When Nb4Cr2IrRh (space group P4/mmm) (2 + 2 superlattice) is calculated with DFT (PBEsol), the atomic volume is 15 A^3/atom.
We ran hybrid DFT (HSE06) on cubic NiAl2 intermetallic (space group Fm-3m) and found that its atomic volume is 15 A^3/atom.
When Mn2FeIr2CoAlGa (space group Pmm2) (1 + 1 superlattice) is calculated with HISS, the atomic volume is 14 A^3/atom.
We ran BEEF-vdW on CuIrAl4 (space group P4/mmm) (1 + 1 superlattice) and found that its atomic volume is 17 A^3/atom.
We ran hybrid DFT (HSE06) on tetragonal Ir2CoNi intermetallic (space group I-4m2) and found that its atomic volume is 12 A^3/atom.
When hexagonal Nb2SiB (space group P6_3/mmc) is calculated with MACE-MPA-0 (machine-learned potential), the atomic volume is 14 A^3/atom.
When tetragonal AgCuTh2P2O2 (space group P-4m2) is calculated with DFT (PBEsol), the atomic volume is 16 A^3/atom.
We ran DFT (r2SCAN) on monoclinic Ba2SbSnAs (space group P2_1/m) and found that its atomic volume is 39 A^3/atom.
When AgGa2S3Br (space group Cm) is calculated with DFT (r2SCAN), the atomic volume is 24 A^3/atom.
We ran r²SCAN+rVV10 on trigonal Ti6SnPb intermetallic (space group P-3) (3/3 superlattice) and found that its atomic volume is 18 A^3/atom.
We ran DFT (r2SCAN) on cubic TiTaNbCo intermetallic (space group F-43m) and found that its atomic volume is 15 A^3/atom.
We ran DFT (PBEsol) on orthorhombic AgSbSe (space group Pnma) and found that its atomic volume is 28 A^3/atom.